- O_N near the Si3N4/GaN polar-face interfaces, depth 1.4 Å in the GaN, Ga-polar (0001) face against Si3N4, interface 1: TASK (remark: one site in one model; shallow levels aren't counted) thermodynamically stable charge state for all Fermi levels in the GaN gap 1 e